Calculated properties

Compound & Symmetry & Case & Functional & Result \\
\hline
BiAlRuO6 & P42nm & at 300 K & r²SCAN & lattice thermal conductivity 12 W/(m K); isotopically pure lattice thermal conductivity 12 W/(m K); lattice thermal conductivity in 100 nm grains 6.5 W/(m K); lattice thermal diffusivity 4.4 mm²/s; isochoric heat capacity 2.75 MJ/(m³ K); heat capacity weighted anharmonic linewidth percent of frequency 1.2 \\
orthorhombic WMoSe$_4$ & Cmm2 & - & r2SCAN+rVV10 & formation energy -0.68 eV/atom \\